crystal; space group; theory; remark; result
antiperovskite Y3TlC; Pm-3m; PET-OMAD-S (machine-learned potential); without LO-TO splitting; top optical phonon 328 cm-1
RuPd5; P-62m; HSEsol; -; volume 14 Å³/atom